Within r2SCAN, Cs2KFeF6 [Fm-3m] is found to have a volume of 18.5 Å³ per atom.